crystal; method; remark; activation enthalpy at 298 K (one step, from separated reactants) [kJ/mol]
gas-phase reaction WCp2H2 + NH3 → WCp2H(NH2) + H2; ωB97M(2)//PBE0-D3(BJ); "not checked against measurements; the barrier from the reactants' complex may be much higher"; 257.0